Computed values

The (001) surface of rock-salt YSb (space group Fm-3m) (12.2 Å film) was studied in PBEsol, where its density of states N(E) averaged over approximately E_F ± 0.2 eV equals 0.143 states/eV per atom. Within PBEsol, the (110) surface of CoFe (space group Pm-3m) (11.9 Å film) is found to have a density of states N(E) averaged over approximately E_F ± 0.2 eV of 0.683 states/eV per atom, a spin polarisation near the Fermi level of -53.36 % and a largest single-site spin moment (m_max) of 2.832 μB. CoNiRu (space group Imm2, No. 44) was studied in LDA, where its density of states N(E) averaged over approximately E_F ± 0.2 eV equals 1.248 states/eV per atom and its Fermi velocity averaged over the Fermi surface equals 2.532 10⁵ m/s. A (10-10)-oriented surface of elemental ruthenium (9.3 Å thin film) was studied in LDA, where its density of states N(E) averaged over approximately E_F ± 0.2 eV equals 1.241 states/eV per atom. Within PBE+D3(BJ), a sheet of HfVSe4 (space group P2/m) (2 layers) is found to have a density of states N(E) averaged over approximately E_F ± 0.2 eV of 0.434 states/eV per atom, a spin polarisation near the Fermi level of 75.17 % and a largest single-site spin moment (m_max) of 1.226 μB. Within PBE, a (010) film of TiSi2 (about 10 Å thick, with Al for the outermost Si) is found to have a density of states N(E) averaged over approximately E_F ± 0.2 eV of 0.622 states/eV per atom. Li3As (space group Pm-3m) was studied in r²SCAN, where its density of states N(E) averaged over approximately E_F ± 0.2 eV equals 0.440 states/eV per atom. Within LDA, TiTaNbC3 (space group P3m1, No. 156) is found to have a density of states N(E) averaged over approximately E_F ± 0.2 eV of 0.318 states/eV per atom, a Voigt–Reuss–Hill shear modulus of 225.8 GPa, a Hill Young's modulus E_H of 549.0 GPa, an elastic constant C11 of 616.7 GPa, an elastic constant C12 of 158.8 GPa and an elastic constant C13 of 194.5 GPa. Within optB88-vdW, a (101) thin film of dicobalt boride (ca. 8 Å thick, outermost boron exchanged for phosphorus) is found to have a density of states N(E) averaged over approximately E_F ± 0.2 eV of 1.031 states/eV per atom, a spin polarisation near the Fermi level of -40.59 % and a largest single-site spin moment (m_max) of 1.111 μB. Within r²SCAN, a (010)-oriented surface of Ta2AsP (space group Imm2, No. 44) (5.0 Å thin film) is found to have a density of states N(E) averaged over approximately E_F ± 0.2 eV of 0.781 states/eV per atom. TaPbPCl (space group P3m1) was studied in LDA, where its density of states N(E) averaged over approximately E_F ± 0.2 eV equals 0.355 states/eV per atom. A (001)-oriented surface of WMoC (space group P2_1/c, No. 14) (6.0 Å thin film) was studied in PBEsol, where its density of states N(E) averaged over approximately E_F ± 0.2 eV equals 0.728 states/eV per atom.